* extra Na atom in OSG (SiCOH) in which one quarter of the bridges are CH2, q = 0, average of the lowest-energy sites of the cells: DD-PBE0 on r2SCAN geometries (remark: not checked against measurements; the glass is a bond-switching model; charge or spin leaves the guest in some cells; an electronic state is unsure) solution energy (against a free Na atom) 0.20 eV